Computed values

Ge(100)/NiAs interface by r²SCAN -> energy per unit interface area 0.97 J m-2
SiGe(110)/EuSi2 interface by r²SCAN -> energy per unit interface area 1.06 J m-2
TaMoN on H-terminated diamond(001) by r²SCAN -> energy per unit interface area 1.68 J m-2
GaAs(110)/TaPd2 interface by r²SCAN -> energy per unit interface area 0.68 J m-2
GaSb(100)/TaSi2 interface by r²SCAN -> energy per unit interface area 1.56 J m-2
Tl on ZnSe(001) by r²SCAN -> energy per unit interface area 0.18 J m-2
Si(111)/TiSi2 interface, with B segregation by r²SCAN -> energy per unit interface area 1.34 J m-2
YAu on Ge(001) by r²SCAN -> energy per unit interface area -0.22 J m-2
NiSi2 on Si(111), with segregated W by r²SCAN -> energy per unit interface area 0.72 J m-2
β-Ga2O3(100)/Hf2Ga interface by r²SCAN -> energy per unit interface area -2.22 J m-2
GaAs(100)/HfPt3 interface by r²SCAN -> energy per unit interface area 1.19 J m-2
diamond(100)/La3In interface by r²SCAN -> energy per unit interface area 2.08 J m-2